monoclinic Ag3MnF7 (space group #8) was studied in HSE06, where its high-frequency relative permittivity equals 4.86, its refractive index equals 2.20, its Δn equals 1.308, its sub-bandgap reflectance equals 0.141 and its electronic polarizability volume equals 20.5 Å³ per formula unit. Within r2SCAN and r2SCAN+rVV10, tetragonal CuBe2GaTe4 (space group #121) is found to have a high-frequency relative permittivity of 8.66, a lattice contribution to the static dielectric constant of 1.58, a refractive index of 2.94, a Δn of 0.005, a sub-bandgap reflectance of 0.243 and an electronic polarizability volume of 33.8 Å³ per formula unit. orthorhombic Ag2MnGeSe4 (space group #31) was studied in HSE06, where its high-frequency relative permittivity equals 6.69, its refractive index equals 2.59, its Δn equals 0.104, its sub-bandgap reflectance equals 0.196 and its electronic polarizability volume equals 31.2 Å³ per formula unit. monoclinic SrFe2O4 (space group #14) was studied in HSE06, where its high-frequency relative permittivity equals 3.89, its refractive index equals 1.97, its Δn equals 0.062, its sub-bandgap reflectance equals 0.107 and its electronic polarizability volume equals 11.8 Å³ per formula unit. Ti5TaO12 (space group C2/m) was studied in HSE06, where its high-frequency relative permittivity equals 7.21, its refractive index equals 2.69, its Δn equals 0.992, its sub-bandgap reflectance equals 0.209 and its electronic polarizability volume equals 31.1 Å³ per formula unit. Within r²SCAN, cubic BiRhTe (space group #198) is found to have a high-frequency relative permittivity of 32.4, a lattice contribution to the static dielectric constant of 8.94, a refractive index of 5.69, a Δn of 0.000, a sub-bandgap reflectance of 0.492 and an electronic polarizability volume of 15.4 Å³ per formula unit. In the lab, La2Si2O7 (phase not stated) shows a refractive index of 1.762 (at 589 nm, greatest principal value). Within r²SCAN, H-type La2Si2O7 (space group P-1) is found to have a high-frequency relative permittivity of 3.45, a lattice contribution to the static dielectric constant of 10.5, a refractive index of 1.86, a Δn of 0.038, a sub-bandgap reflectance of 0.090 and an electronic polarizability volume of 15.6 Å³ per formula unit. Within HSE06, trigonal Rb2TcF6 (space group #164) is found to have a high-frequency relative permittivity of 2.24, a refractive index of 1.50, a Δn of 0.025, a sub-bandgap reflectance of 0.040 and an electronic polarizability volume of 10.3 Å³ per formula unit. tetragonal ZnIn2GeN4 (space group #121) was studied in HSE06, where its high-frequency relative permittivity equals 6.07, its refractive index equals 2.46, its Δn equals 0.013, its sub-bandgap reflectance equals 0.179 and its electronic polarizability volume equals 16.1 Å³ per formula unit. triclinic Sr2RhRuO8 (space group #1) was studied in r2SCAN and HSE06, where its high-frequency relative permittivity equals 6.10, its lattice contribution to the static dielectric constant equals 12.0, its refractive index equals 2.47, its Δn equals 1.257, its sub-bandgap reflectance equals 0.179 and its electronic polarizability volume equals 26.1 Å³ per formula unit. Within r²SCAN, LaAgOS (space group P4/nmm) is found to have a high-frequency relative permittivity of 6.25, a lattice contribution to the static dielectric constant of 20.2, a refractive index of 2.50, a Δn of 0.079, a sub-bandgap reflectance of 0.184 and an electronic polarizability volume of 11.4 Å³ per formula unit. tetragonal CaV4O9 (space group #85) was studied in PBEsol+U, where its high-frequency relative permittivity equals 4.24, its lattice contribution to the static dielectric constant equals 4.02, its refractive index equals 2.06, its Δn equals 0.031, its sub-bandgap reflectance equals 0.120 and its electronic polarizability volume equals 21.3 Å³ per formula unit. tetragonal SnMoO4 (space group #109) was studied in HSE06, where its high-frequency relative permittivity equals 6.70, its refractive index equals 2.59, its Δn equals 0.214, its sub-bandgap reflectance equals 0.196 and its electronic polarizability volume equals 11.1 Å³ per formula unit. Within r2SCAN and r2SCAN+rVV10, hexagonal KAs4O6I (space group #191) is found to have a high-frequency relative permittivity of 4.10, a lattice contribution to the static dielectric constant of 6.01, a refractive index of 2.02, a Δn of 0.381, a sub-bandgap reflectance of 0.115 and an electronic polarizability volume of 26.3 Å³ per formula unit. monoclinic MgMn2S4 (space group #10) was studied in r2SCAN and HSE06, where its high-frequency relative permittivity equals 9.48, its lattice contribution to the static dielectric constant equals 23.8, its refractive index equals 3.08, its Δn equals 0.841, its sub-bandgap reflectance equals 0.260 and its electronic polarizability volume equals 23.0 Å³ per formula unit. Within HSE06, SrHCl (space group P4/nmm) is found to have a high-frequency relative permittivity of 3.30, a refractive index of 1.82, a Δn of 0.004, a sub-bandgap reflectance of 0.084 and an electronic polarizability volume of 6.08 Å³ per formula unit.